Within PBEsol on HSE06 geometries, an O self-interstitial adjacent to La-site Hf in A-type La₂O₃ (charge 0, spin 1/2, about Cs symmetry, nucleus: La with 7 O at 2.37 to 2.72 Å, 2.42 Å from the atom with the most spin) (remark: this charge is never the stable one; the isotropic part lacks core polarization) is found to have an isotropic ¹³⁹La hyperfine coupling a of 59.2 MHz and an axial ¹³⁹La hyperfine coupling b (A∥ = a + 2b) of 23.9 MHz.